DFT results

titanium monosilicide (TiSi) (Pnma), vacancy-assisted silver migration, Ti-site substitution plus Ti vacancy, b < c < a cell convention by RPBE on r²SCAN geometries (remark: not checked against measurements; activation energies built on it missed their lab check) -> E_m along [010] 3.03 eV, upper bound on the 3D migration barrier 3.45 eV, highest saddle-point energy for solute jumps, relative to the most stable solute–vacancy pair 1.79 eV
gallium monophosphide (GaP), migration of the As_P–V_P pair, path: the lowest for long-range travel, charge -1 by DFT (r2SCAN) (remark: not checked against measurements) -> diffusion barrier 2.58 eV
TiSi2 (Fddd), Ca migration by the vacancy mechanism, on Si's site, paired with a vacancy of Si, axes a < b < c by RPBE on r²SCAN geometries (remark: not checked against measurements; activation energies built on it missed their lab check) -> E_m along [1-10] 1.70 eV, upper bound on the 3D migration barrier 1.76 eV, highest saddle-point energy for solute jumps, relative to the most stable solute–vacancy pair 1.70 eV
tungsten silicide (WSi2) (I4/mmm), silicon self-interstitial by DFT (PBEsol) (remark: the same calculation in r2SCAN missed its lab check on diffusion in compounds) -> migration barrier in the basal plane 0.40 eV, migration energy along the c axis 2.30 eV
ruthenium monoaluminide (RuAl) (Pm-3m), vacancy-assisted hafnium migration, substitutional on the Al site, paired with V_Al by RPBE on r²SCAN geometries (remark: not checked against measurements; a structure wasn't relaxed in its final electronic state; activation energies built on it missed their lab check) -> migration energy for three-dimensional diffusion 3.15 eV, highest saddle-point energy for solute jumps, relative to the most stable solute–vacancy pair 3.15 eV
zirconium boride (ZrB2) (P6/mmm), vacancy-assisted hafnium migration, substitutional on the Zr site, paired with V_Zr by optB86b-vdW on r²SCAN geometries (remark: not checked against measurements; activation energies built on it missed their lab check) -> migration barrier within the (001) plane 6.15 eV, upper bound on the 3D migration barrier 8.30 eV, highest saddle-point energy for solute jumps, relative to the most stable solute–vacancy pair 6.15 eV
Pd_ad on Si-terminated PdSi(100) (MnP prototype), ideal bulk-truncated surface by DFT (PBEsol) (remark: the same calculation in r2SCAN missed its lab check on pure metals' adatoms; its lowest form is Pd on Si's site plus Si adatom; a lower path may exist; a lower form of the defect may exist; may not be converged with the cell's size; another, rearranged cut of this plane is lower; this ideal face wouldn't be stable in equilibrium) -> migration energy barrier transverse to [010] 0.63 eV, E_a of diffusion ⊥ [010], formation energy included, stoichiometric crystal at 300 °C 1.16 eV, barrier height for diffusion across [010] (lowest metastable state on the path taken as zero) 0.56 eV, saddle-point energy E_sp for jumps transverse to [010], measured from the unreconstructed defect 0.56 eV
cubic boron monoarsenide, interstitial calcium (Ca_i) diffusion, path: the lowest for long-range travel, charge +2 by hybrid DFT (HSE06) (remark: not checked against measurements) -> diffusion barrier 2.43 eV, migration volume (positive if pressure raises the barrier) 2.9 Å³, ∂E_m/∂ε_biax in the (001) plane, tensile strain positive -41 meV/%, lower limit over orientations of the slope of hopping barrier versus tensile strain, uniaxial loading along [110] -120 meV/%, maximum strain derivative of the migration barrier over orientations, uniaxial stress along [110] (tensile strain positive) 80 meV/%
diffusion of the pair of substitutional S and a vacancy on Ni sites along the Σ9 (221)[1-10] symmetric tilt grain boundary in CsCl-type NiAl by DFT (PBEsol) (remark: not checked against measurements; a path might leave an antisite behind; a lower path may exist) -> activation energy for migration along [1-10] 2.12 eV, activation energy for migration along [11-4] 2.66 eV, minimum migration barrier over directions, relative to the bulk value -0.58 eV, migration barrier in the easiest direction minus the bulk's, plus the segregation energy -1.99 eV
migration of the complex of substitutional Nb and a vacancy on Al sites along the Σ3 (111) symmetric tilt grain boundary about [1-10] in CsCl-structured IrAl by RPBE (remark: not checked against measurements) -> activation energy for migration along [1-10] 2.06 eV, activation energy for migration along [11-2] 2.06 eV, minimum migration barrier over directions, relative to the bulk value -1.43 eV, migration barrier in the easiest direction minus the bulk's, plus the segregation energy -1.91 eV
Ru2Al3 (I4/mmm), vacancy-assisted germanium migration, substitutional on the Al site, paired with V_Al by RPBE on r²SCAN geometries (remark: not checked against measurements; an upper bound; activation energies built on it missed their lab check) -> migration barrier within the (001) plane 0.87 eV, upper bound on the 3D migration barrier 3.08 eV, highest saddle-point energy for solute jumps, relative to the most stable solute–vacancy pair 0.81 eV
Ni2Si (Pnma), K migration by the vacancy mechanism, on Ni's site, paired with a vacancy of Ni, axes b < a < c by optB86b-vdW on r²SCAN geometries (remark: not checked against measurements; an upper bound; activation energies built on it missed their lab check) -> E_m along [010] 1.66 eV, upper bound on the 3D migration barrier 1.67 eV, highest saddle-point energy for solute jumps, relative to the most stable solute–vacancy pair 1.67 eV
NbB2 (P6/mmm), Si migration by the interstitial mechanism by DFT (r2SCAN) (remark: not checked against measurements; the ideal crystal is unstable in this method) -> migration barrier within the (001) plane 3.55 eV, upper bound on the 3D migration barrier 3.58 eV, dissolution energy of Si at the rate-limiting saddle point (reference: bulk silicon) 11.24 eV, energy cost of the true interstitial over the most stable form, where it replaces a host atom on its site 3.01 eV, interstitial migration energy E_m along a path that never takes a substitutional site 0.54 eV
aluminium (Al) (Fm-3m), vacancy-assisted calcium migration, substitutional on the Al site, paired with V_Al by PBEsol on r²SCAN geometries (remark: not checked against measurements) -> migration energy for three-dimensional diffusion 0.58 eV, highest saddle-point energy for solute jumps, relative to the most stable solute–vacancy pair 0.19 eV, E_b(solute–vacancy), with E_b > 0 for attraction 0.20 eV
columbium carbide (NbC) (Fm-3m), vacancy-assisted zinc migration, substitutional on the C site, paired with V_C by optB86b-vdW on r²SCAN geometries (remark: not checked against measurements; activation energies built on it missed their lab check) -> migration energy for three-dimensional diffusion 2.70 eV, highest saddle-point energy for solute jumps, relative to the most stable solute–vacancy pair 2.70 eV
TiAlN2 (I41/amd), vacancy-assisted antimony migration, ordered alloy, substitutional on the N site, paired with a N vacancy by RPBE on r²SCAN geometries (remark: not checked against measurements; activation energies built on it missed their lab check) -> migration barrier within the (001) plane 3.22 eV, upper bound on the 3D migration barrier 3.39 eV, highest saddle-point energy for solute jumps, relative to the most stable solute–vacancy pair 2.31 eV
in-plane diffusion of the H interstitial within the (11-22) twin boundary in WC-type TaN by DFT (r2SCAN) (remark: not checked against measurements) -> activation energy for migration along [1-100] 2.49 eV, activation energy for migration along [11-2-3] 0.38 eV, minimum migration barrier over directions, relative to the bulk value -1.75 eV, migration barrier in the easiest direction minus the bulk's, plus the segregation energy -3.27 eV
trinickel silicide (Ni3Si) (Pm-3m), interstitial tin (Sn_i) diffusion by PBEsol on r²SCAN geometries (remark: not checked against measurements; a lower, disordered structure isn't counted) -> migration energy for three-dimensional diffusion 1.86 eV, dissolution energy of Sn at the rate-limiting saddle point (reference: bulk tin) 6.98 eV
iridium monosilicide (IrSi) (Pnma), vacancy-assisted tungsten migration, at an Ir lattice site with a paired Ir vacancy, cell axes ordered b < a < c by DFT (r2SCAN) (remark: not checked against measurements; a lower path may be missing; activation energies built on it missed their lab check) -> E_m along [010] 3.05 eV, upper bound on E_m for in-plane migration in (100) 3.27 eV, upper bound on the 3D migration barrier 3.45 eV, highest saddle-point energy for solute jumps, relative to the most stable solute–vacancy pair 3.05 eV
TiTaN2 (I41/amd), vacancy-assisted gold migration, ordered alloy, substitutional on the N site, paired with a N vacancy by DFT (r2SCAN) (remark: not checked against measurements; activation energies built on it missed their lab check) -> E_m along [010] 2.84 eV, upper bound on the 3D migration barrier 2.89 eV, highest saddle-point energy for solute jumps, relative to the most stable solute–vacancy pair 2.16 eV
platinum dialuminide (PtAl2) (Fm-3m), vacancy-assisted hafnium migration, substitutional on the Al site, paired with V_Al by DFT (r2SCAN) (remark: not checked against measurements; activation energies built on it missed their lab check) -> migration energy for three-dimensional diffusion 1.07 eV, highest saddle-point energy for solute jumps, relative to the most stable solute–vacancy pair 0.86 eV
molybdenum monocarbide (MoC) (P-6m2), vacancy-assisted iron migration, substitutional on the Mo site, paired with V_Mo by PBEsol on r²SCAN geometries (remark: not checked against measurements; activation energies built on it missed their lab check) -> migration barrier within the (001) plane 3.22 eV, upper bound on the 3D migration barrier 3.57 eV, highest saddle-point energy for solute jumps, relative to the most stable solute–vacancy pair 2.73 eV
titanium diboride (TiB2) (P6/mmm), interstitial gallium (Ga_i) diffusion by DFT (r2SCAN) (remark: not checked against measurements) -> migration barrier within the (001) plane 3.02 eV, migration energy for three-dimensional diffusion 3.22 eV, energy cost of the true interstitial over the most stable form, where it replaces a host atom on its site 2.56 eV, interstitial migration energy E_m along a path that never takes a substitutional site 0.47 eV
titanium carbosilicide (Ti3SiC2) (P63/mmc), vacancy-assisted niobium migration, substitutional on the Si site, paired with V_Si by RPBE on r²SCAN geometries (remark: not checked against measurements; activation energies built on it missed their lab check) -> migration barrier within the (001) plane 1.02 eV, highest saddle-point energy for solute jumps, relative to the most stable solute–vacancy pair 1.02 eV